Computed values

- 4H-SiC [P63mc], Cl on C's site next to Si on C's site: HSE06 hybrid DFT charge-state transition level (0/-1) referenced to the VBM 2.80 eV, charge-state transition level (0/-1) under the CBM 0.34 eV